Simulation summary

r2SCAN gives a Zn atom (bonded to 4 O at 1.92 to 2.04 Å) in amorphous Ga-Zn oxide (Ga:Zn = 1:5) (defect-free, quenched sample 2) (remark: such values missed their lab check; a learned potential made the glass) a quadrupole coupling C_Q of ⁶⁷Zn of 27.9 MHz and a field-gradient asymmetry η of 0.63. ωB97M-V/SMD//B3LYP-D4 with no outer waters predicts that [Al(C2H7O7P2)(H2O)4]²⁺ in aqueous solution (octahedral, singlet, ligand bound by 2 phosphoryl O, protonated at alcohol O and phosphoryl O ×3; ligand, in any protonation state: 1-hydroxyethane-1,1-diphosphonate) has an intrinsic atomic orbital charge on Al of 1.50 e, an intrinsic atomic orbital charge on the 1-hydroxyethane-1,1-diphosphonate ligand of -0.33 e, a mean intrinsic atomic orbital charge per water ligand of 0.21 e and an intrinsic atomic orbital charge on the most positive H of 0.459 e. scalar-relativistic r2SCAN gives a two-atom system of uncharged Si and Ir in free space (energetically lowest electronic state obtained) an energy of the next electron configuration found above the lowest (0.25 Å apart) of 0.34 eV, an energy of the next electron configuration found above the lowest (0.4 Å apart) of 0.95 eV, an energy of the next electron configuration found above the lowest (0.45 Å apart) of 0.82 eV, an energy of the next electron configuration found above the lowest (0.5 Å apart) of 0.14 eV, an energy of the next electron configuration found above the lowest (0.9 Å apart) of 0.21 eV and an energy of the next electron configuration found above the lowest (1 Å apart) of 0.05 eV. rev-vdW-DF2//r2SCAN+rVV10 gives the reaction GeCl4 → GeCl3* + Cl* (opening one of the surface's Si-Si bonds) on silicon (100) surface, 2×1 dimer reconstruction, with one chlorine atom on each dimer atom (1.18 nm² surface unit cell) (remark: not checked against measurements) a reaction energy (from the separated reactants to the adsorbed products) of 1.14 eV. B2GP-PLYP-D3(BJ)//ωB97X-D3(BJ) predicts that the gas-phase ion-pair formation e⁻ + Ru(CO)4(CNMe) → Ru(CO)4⁺ + CNMe⁻ (as loosely held pieces) + e⁻ (CNMe: methyl isocyanide) (remark: not checked against measurements) has a thermochemical threshold energy at 0 K of 9.72 eV. r2SCAN predicts that Zn on In's site in InGaZnO4 (space group P2/m) (with its cations ordered, in its lowest form at each charge) (remark: the supercell may bias an open shell's anisotropy; not checked against measurements) has a slope of the formation energy with tensile biaxial strain in the (001) plane (charge 0) of 78 meV/% and a slope of the formation energy with tensile strain under uniaxial stress along [100] (charge 0) of 19 meV/%. transition-state theory on rev-vdW-DF2//r2SCAN+rVV10 gives tricarbonyl(trimethylenemethane)ruthenium adsorbed on a full inhibitor layer of 2,2,6,6-tetramethyl-3,5-heptanedione (enol) (bound by Hthd + OH* → C11H19O2* + H2O; 1.4 per nm²), less one molecule per cell, on OH-terminated amorphous SiO2 (4.1 OH nm⁻²) (10 Pa gas pressure, 1.45 nm² cell) (remark: not checked against measurements; one patch of a glass that a learned potential made; the slab has a lower form; with estimated vibrations) a log10 of the equilibrium fractional coverage by the intact molecule, ignoring reactions (250 °C) of -7.8. r2SCAN+rVV10 gives a 3-atom Ni cluster on θ-TaN(0001) terminated by one monolayer of NH in the next N positions (best structure from the search, no reaction with the substrate) (remark: this method missed its lab check; a much lower form may have been missed; rests on an intact structure that is metastable against reacting with the surface; the program warned about an electronic state; the slab's magnetism may be an artefact; an idealized termination) a binding energy per atom against isolated adatoms (positive if bound) of 0.14 eV, an energy to detach one atom as an isolated adatom of 0.87 eV, an energy per atom relative to the bulk metal of 2.06 eV and a binding energy per atom against free atoms (positive if bound) of 2.79 eV. r2SCAN+rVV10 gives the reaction Al(C2H5)* + F* + Zn(C2H5)2(g) → Al(C2H5)2* + ZnF(C2H5)(g) at a top Al atom (originally bonded to 5 F) on amorphous-state AlF3 (surface unit cell of 1.39 nm²) (remark: not checked against measurements; a state may be metastable; one site of one small amorphous model) a reaction energy of the ligand's uptake of 1.88 eV. LAK on r2SCAN geometries predicts that an O atom (bonded to 2 In and 2 Zn; 3.82 Å from the defect) at an O vacancy holding one H (charge +1; as H on metal; the missing O was bonded to 1 In, 1 Ga and 1 Zn; nearest metals Ga at 1.8 Å, In at 2.0 Å, Zn at 2.8 Å, In at 3.4 Å and Zn at 3.7 Å) in In-Ga-Zn oxide (amorphous, 5:1:6 metal atomic ratio) (remark: such values missed their lab check; a learned potential made the glass) has a quadrupole coupling C_Q of ¹⁷O of 4.63 MHz. PBEsol predicts that the Σ3 (111)[1-10] symmetric tilt grain boundary in bcc W (remark: not checked against measurements) has a work of separation of 5.31 J/m². RPBE//rev-vdW-DF2 predicts that the reaction NiCp(NO)(g) + AlH(CH3)2(g) → NiAl(s) + CpH(g) + HCN(g) + CO(g) + 5/2 H2(g) (remark: this method missed its lab check, putting depositions too far uphill) has an electronic reaction energy of -0.26 eV, a reaction free energy with each gas at 1 bar (200 °C) of -2.68 eV, a reaction free energy with each gas at 1 bar (300 °C) of -3.10 eV and a reaction free energy with each gas at 1 bar (400 °C) of -3.51 eV. HSE06 (partly with r2SCAN force constants) + T-matrix and Boltzmann transport gives iron at the silicon position in β-N4Si3 (space group P63/m, no. 176) (charge state -1, 5 unpaired electrons, free-carrier scattering neglected, defect concentration 1 × 10²⁰ cm⁻³, directionally averaged) (remark: the same calculation in r2SCAN missed its lab check on dopants that give free carriers; the defect's scattering is probably a little low; leaves out scattering by the defect's spin or reorientation; this method makes the pure crystal's conductivity far too high) a lattice thermal conductivity at 300 K (with only the defect's force-constant change) of 123 W/(m K). CCSD(T)//ωB97X-D3(BJ) gives the gas-phase dissociative ionization e⁻ + SeH(tBu) → Se(tBu) + H⁺ + 2 e⁻ (remark: not checked against measurements) a thermochemical threshold energy at 0 K of 16.84 eV. scalar-relativistic r2SCAN predicts that a two-atom system of uncharged Fe and Cu in free space (energetically lowest electronic state obtained) has a highest occupied orbital energy (0.25 Å apart) of -6.60 eV, a highest occupied orbital energy (0.3 Å apart) of -4.46 eV, a highest occupied orbital energy (0.35 Å apart) of -3.97 eV, a highest occupied orbital energy (0.4 Å apart) of -5.74 eV, a highest occupied orbital energy (0.45 Å apart) of -5.02 eV and a highest occupied orbital energy (0.5 Å apart) of -4.68 eV. scalar-relativistic CCSD(T) gives a two-atom system of uncharged Br and Ir in free space (collision: head-on, energy: CM frame, electronic state: lowest found) (remark: not checked against measurements; lacks spin-orbit coupling, which matters here) a distance of closest approach (at 1 eV) of 1.813 Å, a distance of closest approach (at 3 eV) of 1.741 Å, a distance of closest approach (at 10 eV) of 1.599 Å, a distance of closest approach (at 30 eV) of 1.408 Å and a distance of closest approach (at 100 eV) of 1.163 Å.